Computed values

complex formation equilibrium C2H3N3 + [Cd(C2H3N3)(H2O)5]²⁺ ⇌ [Cd(C2H3N3)2(H2O)4]²⁺ + H2O in aqueous medium, ligand, in any protonation state: 1,2,4-triazole by PBE0-D3(BJ)/SMD//B3LYP-D4 with 12 explicit outer waters (remark: the same calculation in ωB97M-V/SMD missed its lab check; the method's mean absolute error on like measurements is 3.3 log units) → log10 of the stability constant at 25 °C 2.5
hexafluoroacetylacetone (enol) adsorbed on Si(110), with one H on each top Si atom, coverage 0.80 per nm², reacted: C5H3O2F6 (with H from the surface, on Si) by rev-vdW-DF2//r2SCAN+rVV10 (remark: not checked against measurements; other products may be lower) → reactive adsorption energy E_ads vs. gas-phase adsorbate (more negative = stronger binding) -1.33 eV